Q: What does PET-OMat-S (machine-learned potential) give for V₂TaN₃ [P6̄m2] (remark: without LO-TO splitting)?
A: The top zone-centre optical mode is 641 1/cm.